Within PET-OMat-S (machine-learned potential), rhombohedral Ca<sub>2</sub>PtAu<sub>3</sub> (No. 166) is found to have a VRH shear modulus G of 25.54 GPa, an aggregate Young's modulus Y (VRH) of 70.12 GPa, a second-order elastic constant C<sub>11</sub> of 118.0 GPa, a second-order elastic constant C<sub>12</sub> of 78.58 GPa, a second-order elastic constant C<sub>13</sub> of 71.15 GPa and a second-order elastic constant C<sub>33</sub> of 153.5 GPa.
Within DSH, tetragonal CsRb<sub>2</sub>KS<sub>2</sub> (No. 115) (+3.6% [100] uniaxial strain) is found to have a computed E<sub>g</sub> of 4.34 eV.